DFT results

Calculations on a neutral Se vacancy (site 4 of 9) in Ta2Se9 (P-1) (44-atom cell, Ta-rich) with rVV10 (remark: doubtful: the cell, or its vacuum, may be too small for this result) yield a formation enthalpy of 0.04 eV.
With r²SCANh, we obtain for CdHg<sub>2</sub>S<sub>4</sub>Zn (R3m, No. 160) a calculated maximum bandgap in the neighbourhood of the Fermi energy of 1.205 eV and a calculated E<sub>LUMO</sub> − E<sub>HOMO</sub> of 1.205 eV.